[DFT (r2SCAN)] Tl₃Mg₃Sc₂ (P4/mmm, no. 123): shear modulus = 17 GPa, Young's modulus = 45 GPa
[r2SCAN+rVV10] Cu₃CsO₂ (P3̄m1, no. 164): shear modulus = 12 GPa, Young's modulus = 31 GPa
[DFT (r2SCAN)] Ga₅RhDy (P4/mmm, no. 123): shear modulus = 54 GPa, Young's modulus = 136 GPa
[DFT (r2SCAN)] InAlSe3 (P61): shear modulus = 17 GPa, Young's modulus = 43 GPa
[DFT (r2SCAN)] AgCa (Pm3̄m, no. 221): shear modulus = 16 GPa, Young's modulus = 41 GPa
[DFT (r2SCAN)] W5Mo (Cmmm): shear modulus = 156 GPa, Young's modulus = 401 GPa
[DFT (r2SCAN)] ZrTe (P4/nmm, no. 129): shear modulus = 31 GPa, Young's modulus = 75 GPa
[DFT (r2SCAN)] V₃GeN (Cmcm, no. 63): shear modulus = 84 GPa, Young's modulus = 223 GPa
[r2SCAN+D4] BiGeTe₃ (P3̄1m, no. 162): shear modulus = 12 GPa, Young's modulus = 30 GPa
[r2SCAN+rVV10] Sc₇BiS₅ (Cmcm, no. 63): shear modulus = 47 GPa, Young's modulus = 122 GPa
[DFT (r2SCAN)] Cu2PSe3 (C2/m): shear modulus = 27 GPa, Young's modulus = 69 GPa
[DFT (r2SCAN)] ordered Hf₂.₅Zr₁.₅N (Ibam, no. 72): shear modulus = 44 GPa, Young's modulus = 120 GPa